Calculated properties

We ran r2SCAN meta-GGA on Sr3LaO4 (No. 123) and found that its absolute reflectance anisotropy between polarizations at 633 nm is 22 points, its average interband ε2 from 800 to 2500 nm is 3.3, its volume-normalized absorption cross-section of a small spherical particle in water, averaged over λ = 700–1350 nm is 36.0 μm² per μm³ and its volume-normalized absorption cross-section of a small spherical particle in water, averaged over λ = 400–700 nm is 8.8 μm² per μm³.
When CuBeO2 (No. 131) (bands: r2scan, kelvin: 600) is calculated with r2SCAN+DMFT on the frontier bands at 600 K, paramagnetic, the PM-phase bandgap Eg with the frontier bands treated in DMFT is 3.8 eV and the long-time local moment mz (frontier-band DMFT, PM phase) is 1 Bohr magnetons.
We ran GGA-PBEsol on Cs2Ag3 (No. 71) and found that its magnetic moment is 0.00 μB per atom.
We ran r2SCAN+U on columbite NiNb2O6 and found that its K0 is 166 GPa.